## BN [F-43m], interstitial Si, neutral
hybrid DFT (HSE06) results
remark: from a small supercell, whose images affect the defect strongly
on-site force constant of Si (softest direction): 32.3 eV/Å²
on-site force constant of Si (intermediate direction): 44.5 eV/Å²
on-site force constant of Si (stiffest direction): 45.4 eV/Å²

## zinc-blende AlAs [F-43m], Si on Al's site, charge +1
DFT (PBEsol) results
on-site force constant of Si (in any direction): 11.8 eV/Å²

## B3 AlP, Si_{i} center, defect charge of +2
DFT (PBEsol) results
remark: its small supercell probably lowers the symmetry
on-site force constant of Si (softest direction): 5.7 eV/Å²
on-site force constant of Si (intermediate direction): 5.9 eV/Å²
on-site force constant of Si (stiffest direction): 5.9 eV/Å²